We ran r2SCAN on Ba2La2O5 (P21/c, monoclinic) and found that its minimum first-shell coordination distance d_min of La is 2.260 Å and its maximum distance from La to its first-shell neighbors is 2.621 Å.